Computed values

- tetragonal NaLiH2 (P4/mmm), -2% biaxial strain in the (001) plane: PBE average volume per atom 11.1 Å³/atom